The reaction O-AlMeCl* + N2O → O-AlCl(OMe)* + N2 (oxidant's insertion; following O-H* + AlMe2Cl → O-AlMeCl* + CH4; the grafted Al is bonded to one O and one OH of the surface) on α-cristobalite SiO2(101) with 4.9 single silanols per nm² (1.63 nm² cell) was studied in r2SCAN+rVV10 (remark: charges from the smooth valence density), where its Bader charge on the reacting Al atom in the transition state equals 2.44 e, its Bader charge on the reacting C atom in the transition state equals -0.45 e, its Bader charge on the reacting N atom in the transition state equals 0.02 e and its Bader charge on the reacting O atom in the transition state equals -0.63 e. Within r2SCAN+rVV10, the reaction N-H* + N-Al(NH2)2* → (N)2Al(NH2)* + NH3 (condensation; following N-H* + AlMe3 → N-AlMe2* + CH4 and then N-AlMe2* + NH3 → N-AlMe(NH2)* + CH4 and then N-AlMe(NH2)* + NH3 → N-Al(NH2)2* + CH4; the grafted Al is bonded to one N and two NH2 of the surface) on β-Si3N4(0001) with respective NH2 and NH surface densities of 6.0 and 6.0 nm⁻² (1.50 nm² surface cell) (remark: charges from the smooth valence density) is found to have a Bader charge on the reacting Al atom in the transition state of 2.44 e. Within r2SCAN+rVV10, the reaction H2 → H* + H* (dissociative adsorption) on clean (10-10) surface of AlN (surface cell area 0.93 nm²) is found to have a Bader charge of the reacting Al atom at the transition state of 2.46 e and a Bader charge of the reacting N atom at the transition state of -2.34 e.